{"compound": "4H-SiC", "space_group": "P63mc", "system": "(10-10) surface, 10.7 Å film, hydrogen-capped", "method": "LDA", "valence band maximum below the vacuum level [eV]": 4.94}
{"compound": "(10-10) Ge3 Si1 surface", "space_group": "P6_3mc, no. 186", "system": "10.4 Å layer with hydrogen surface passivation", "method": "PBE", "valence band maximum below the vacuum level [eV]": 4.45}
{"compound": "(110) zinc-blende InBi surface", "system": "9.5-Å-thick slab", "method": "PBEsol", "valence band maximum below the vacuum level [eV]": 4.16}
{"compound": "As2 Br3 Cl3 I6 Sb2", "system": "isolated sheet", "method": "MS2", "remark": "doubtful", "valence band maximum below the vacuum level [eV]": 6.95}
{"compound": "Al2TeSe", "system": "sheet", "method": "HSE06@PBE", "valence band maximum below the vacuum level [eV]": 5.90}
{"compound": "NbP", "space_group": "I41md", "system": "(110) surface, 8.2 Å film", "method": "revPBE", "valence band maximum below the vacuum level [eV]": 3.80}
{"compound": "(001) Hf1 O4 Ti1 surface", "space_group": "P2/c, no. 13", "system": "5.0-Å-thick slab", "method": "PBE", "valence band maximum below the vacuum level [eV]": 5.99}
{"compound": "(11-20) hexagonal GaP surface", "system": "3.9-Å-thick slab", "method": "HSE06@PBE", "valence band maximum below the vacuum level [eV]": 6.28, "lab value": "GaP (F-43m): ionisation energy = 6 eV (approximate)"}
{"compound": "SnGeCr4Si2Se12", "system": "sheet", "method": "PBE", "remark": "doubtful", "valence band maximum below the vacuum level [eV]": 5.66}
{"compound": "MgZnO2", "space_group": "R-3m", "system": "(11-20) surface, 6.1 Å film", "method": "PBE+D3(BJ)", "valence band maximum below the vacuum level [eV]": 4.91}
{"compound": "F4 V1", "system": "O dopant on a F site (O_F) (1-fold site) in a sheet, 6.25% O-doped", "method": "PBE+U", "remark": "doubtful", "valence band maximum below the vacuum level [eV]": 9.16}
{"compound": "HfO2", "space_group": "Pca21", "system": "(100) surface, 10.4 Å film", "method": "PBE", "valence band maximum below the vacuum level [eV]": 7.15}
{"compound": "Mg1 O1", "system": "(001) slab, roughly 8 Å in thickness, outermost Mg sites occupied by Zn", "method": "PBE+D3", "valence band maximum below the vacuum level [eV]": 4.80}
{"compound": "(110) beta-HgS surface", "system": "12.5-Å-thick slab", "method": "HSE06", "valence band maximum below the vacuum level [eV]": 6.10, "lab value": "HgS (phase not stated): ionisation energy = 5.9 eV (photoelectric threshold)"}
{"compound": "(111) beta-PbF2 surface", "system": "13.6-Å-thick slab", "method": "PBEsol", "valence band maximum below the vacuum level [eV]": 6.56}
{"compound": "InGaS3", "space_group": "R32", "system": "(10-10) surface, 5.5 Å film", "method": "vdW-DF-cx", "valence band maximum below the vacuum level [eV]": 6.27}
{"compound": "Al4 As2 P1 Sb1", "system": "(11-20) slab, ≈8-Å-thick layer, indices in the ordered crystal's lattice basis", "method": "PBE0@PBE", "valence band maximum below the vacuum level [eV]": 5.86}
{"compound": "(110) rock-salt NaI surface", "system": "9.1-Å-thick slab", "method": "HSE06", "valence band maximum below the vacuum level [eV]": 6.41, "lab value": "NaI (Fm-3m): ionisation energy = 7.3 eV (photoemission threshold)"}
{"compound": "Ga2 Se1 Te1", "space_group": "Cm, no. 8", "system": "isolated sheet, 2L", "method": "PBE+D3", "remark": "doubtful", "valence band maximum below the vacuum level [eV]": 4.71}
{"compound": "(110) zinc-blende CdS surface", "system": "18.5-Å-thick slab", "method": "PBEsol", "valence band maximum below the vacuum level [eV]": 5.98, "lab value": "CdS (phase not stated): ionisation energy = 6.7 eV (single crystal, (110) face, 1x1 surface)"}
{"compound": "Rb2KCrF6", "space_group": "Fm-3m", "system": "(110) surface, 12.7 Å film", "method": "PBE", "valence band maximum below the vacuum level [eV]": 4.01}
{"compound": "(010) Fe1 S1 Sb1 surface", "space_group": "P2_1/c, no. 14", "system": "5.8-Å-thick slab", "method": "PBEsol", "remark": "doubtful", "valence band maximum below the vacuum level [eV]": 4.86}
{"compound": "C2Si", "space_group": "P3m1", "system": "(11-20) surface, 5.9 Å film", "method": "LDA", "valence band maximum below the vacuum level [eV]": 5.37}
{"compound": "(110) Ge1 O4 Si1 surface", "space_group": "C222_1, no. 20", "system": "15.2-Å-thick slab", "method": "LDA", "valence band maximum below the vacuum level [eV]": 8.57}